[AuCl(H2O)](aq), linear structure, 2S + 1 = 1 by ωB97M-V/SMD//B3LYP-D4 with no outer waters → q_IAO(Au) 0.47 e, IAO charge on the Cl ligand -0.64 e, net charge of the inner-sphere water molecule in the intrinsic atomic orbital basis 0.17 e, maximum hydrogen IAO charge 0.450 e
aqueous [Au(C2H3N3)(H2O)]⁺ ion, linear, singlet, ligand bound by 1 ring N, protonated at ring N; ligand, in any protonation state: 1,2,4-triazole by ωB97M-V/SMD//B3LYP-D4 with no outer waters → q_IAO(Au) 0.55 e, intrinsic atomic orbital charge on the 1,2,4-triazole ligand 0.27 e, net charge of the inner-sphere water molecule in the intrinsic atomic orbital basis 0.18 e, maximum hydrogen IAO charge 0.454 e
Au(CH3N5)(OH)(H2O)2²⁺ (aq), square planar, singlet, ligand bound by 1 ring N, protonated at ring N; ligand, in any protonation state: 5-aminotetrazolate by ωB97M-V/SMD//B3LYP-D4 with no outer waters → q_IAO(Au) 1.50 e, intrinsic atomic orbital charge on the 5-aminotetrazolate ligand 0.40 e, sum of IAO atomic charges over the OH ligand -0.39 e, mean IAO partial charge on the H₂O ligands 0.24 e, maximum hydrogen IAO charge 0.471 e
aqueous [Au(HSO4)(OH)(H2O)2]⁺ ion, square planar, singlet, ligand bound by 1 sulfuryl O, protonated at sulfuryl O; ligand, in any protonation state: sulfate by ωB97M-V/SMD//B3LYP-D4 with no outer waters → q_IAO(Au) 1.53 e, intrinsic atomic orbital charge on the hydrogen sulfate ligand -0.7 e, mean IAO partial charge on the H₂O ligands 0.26 e, sum of IAO atomic charges over the OH ligand -0.36 e, maximum hydrogen IAO charge 0.473 e
triply charged cation [Au(C2H8NO)(OH)(H2O)2]³⁺ in water, square planar, singlet, ligand bound by 1 amine N, protonated at alcohol O ×2; ligand, in any protonation state: ethanolamine by ωB97M-V/SMD//B3LYP-D4 with no outer waters (remark: a structure keeps a stray imaginary mode) → q_IAO(Au) 1.50 e, intrinsic atomic orbital charge on the ethanolamine ligand 1.26 e, mean IAO partial charge on the H₂O ligands 0.26 e, sum of IAO atomic charges over the OH ligand -0.29 e, maximum hydrogen IAO charge 0.475 e
aqueous [Au(C2O4)(H2O)2]⁺ ion, square planar, singlet, ligand bound by 2 carboxyl O; ligand, in any protonation state: oxalate by ωB97M-V/SMD//B3LYP-D4 with no outer waters → q_IAO(Au) 1.54 e, intrinsic atomic orbital charge on the oxalate ligand -1.07 e, mean IAO partial charge on the H₂O ligands 0.26 e, maximum hydrogen IAO charge 0.471 e
aqueous [Au(C5H7O2)(H2O)3]²⁺, square planar, singlet, ligand bound by 1 C; ligand, in any protonation state: acetylacetonate by ωB97M-V/SMD//B3LYP-D4 with no outer waters (remark: a structure keeps a stray imaginary mode) → q_IAO(Au) 1.36 e, intrinsic atomic orbital charge on the acetylacetonate ligand 0.06 e, mean IAO partial charge on the H₂O ligands 0.19 e, maximum hydrogen IAO charge 0.466 e
[Au(CH2N5)(H2O)](aq), linear, singlet, ligand bound by 1 ring N; ligand, in any protonation state: 5-aminotetrazolate by ωB97M-V/SMD//B3LYP-D4 with no outer waters → q_IAO(Au) 0.52 e, intrinsic atomic orbital charge on the 5-aminotetrazolate ligand -0.70 e, net charge of the inner-sphere water molecule in the intrinsic atomic orbital basis 0.18 e, maximum hydrogen IAO charge 0.453 e
Au(C3H4N2)(OH)(H2O)2²⁺ (aq), square planar, singlet, ligand bound by 1 ring N, protonated at ring N; ligand, in any protonation state: pyrazole by ωB97M-V/SMD//B3LYP-D4 with no outer waters → q_IAO(Au) 1.50 e, intrinsic atomic orbital charge on the pyrazole ligand 0.40 e, sum of IAO atomic charges over the OH ligand -0.40 e, mean IAO partial charge on the H₂O ligands 0.25 e, maximum hydrogen IAO charge 0.471 e
triply charged cation [Au(NH3)4]³⁺ in water, singlet square-planar complex by ωB97M-V/SMD//B3LYP-D4 with no outer waters → q_IAO(Au) 1.40 e, average intrinsic atomic orbital (IAO) charge per ammonia ligand 0.40 e, maximum hydrogen IAO charge 0.383 e